First-principles data

GaAs (F-43m) with Ca on 1.56% of the Ga sites (3.4×10²⁰ cm⁻³), periodic array of neutral dopants, at the undoped r2SCAN lattice; r²SCAN; mean Δa/a$_0$ (free cell): 0.251 %; solute lattice expansion coefficient (linear strain per solute number density): 7.32 Å^3
Si (Fd-3m) with Mn on 1.56% of the Si sites (7.7×10²⁰ cm⁻³), periodic array of neutral dopants, at the undoped r2SCAN lattice, site symmetry -43m; r²SCAN; mean Δa/a$_0$ (free cell): 0.086 %; solute lattice expansion coefficient (linear strain per solute number density): 1.12 Å^3
2H-MoTe$_2$:O (P63/mmc, 6.25% Te-site substitution, [O] = 1.6×10²¹ cm⁻³), layered bulk crystal, periodically repeated neutral dopants, lattice parameters fixed at the undoped r2SCAN+rVV10 values; r2SCAN+rVV10 (remark: not checked against measurements); mean Δa/a$_0$ (free cell): -0.796 %; lattice strain parallel to c on releasing the cell constraint: 0.685 %; relative linear expansion perpendicular to c expected on cell optimization: -1.537 %; solute lattice expansion coefficient (linear strain per solute number density): -4.91 Å^3; calculated ΔE$_g$ from dopant-induced strain only: 0.076 eV
BP (F-43m) with Ge on 6.25% of the P sites (2.7×10²¹ cm⁻³), periodic array of neutral dopants, at the undoped r2SCAN lattice; r²SCAN (remark: not checked against measurements); mean Δa/a$_0$ (free cell): 0.317 %; solute lattice expansion coefficient (linear strain per solute number density): 1.18 Å^3; calculated ΔE$_g$ from dopant-induced strain only: 0.013 eV
AlAs (F-43m) with S on 6.25% of the As sites (1.4×10²¹ cm⁻³), periodic array of neutral dopants, at the undoped r2SCAN lattice; r²SCAN (remark: not checked against measurements); mean Δa/a$_0$ (free cell): -0.365 %; solute lattice expansion coefficient (linear strain per solute number density): -2.67 Å^3; calculated ΔE$_g$ from dopant-induced strain only: -0.017 eV
2H-MoS2 (P63/mmc) with Br on 1.56% of the S sites (5.8×10²⁰ cm⁻³), bulk layered crystal, periodic array of neutral dopants, at the undoped r2SCAN+rVV10 lattice, site symmetry m; r2SCAN+rVV10 (remark: not checked against measurements; another form is close in energy, and other methods may prefer it); mean Δa/a$_0$ (free cell): 0.168 %; lattice strain parallel to c on releasing the cell constraint: 0.302 %; relative linear expansion perpendicular to c expected on cell optimization: 0.101 %; solute lattice expansion coefficient (linear strain per solute number density): 2.92 Å^3; calculated ΔE$_g$ from dopant-induced strain only: 0.014 eV
zinc-blende SiC (3C, F-43m) containing 7.6×10²⁰ Zn atoms/cm³ in place of 1.56% of the Si atoms, periodically repeated neutral dopants, lattice constants fixed at the undoped r2SCAN values; r²SCAN (remark: not checked against measurements); mean Δa/a$_0$ (free cell): 0.117 %; solute lattice expansion coefficient (linear strain per solute number density): 1.55 Å^3; calculated ΔE$_g$ from dopant-induced strain only: 0.002 eV
MgZnO$_2$:W (space group Pmc2₁) with W substituting 12.5% of Zn, [W_Zn] = 2.6×10²¹ cm⁻³, ordered alloy, periodic array of neutral dopants, at the undoped r2SCAN lattice, site symmetry m; r²SCAN (remark: not checked against measurements; the host is distorted throughout the cell; another form is close in energy, and other methods may prefer it); mean Δa/a$_0$ (free cell): 0.654 %; strain along the a axis on full cell relaxation: 0.809 %; relaxed-cell strain along b: -0.202 %; lattice strain parallel to c on releasing the cell constraint: 1.354 %; solute lattice expansion coefficient (linear strain per solute number density): 2.47 Å^3; calculated ΔE$_g$ from dopant-induced strain only: -0.063 eV
CdTe:P (F-43m, N_P = 2.3×10²⁰ cm⁻³, 1.56% of Te sites), ordered neutral dopants, lattice constants fixed at pristine r2SCAN+rVV10 values; r²SCAN (remark: not checked against measurements); mean Δa/a$_0$ (free cell): -0.179 %; solute lattice expansion coefficient (linear strain per solute number density): -7.91 Å^3; calculated ΔE$_g$ from dopant-induced strain only: 0.017 eV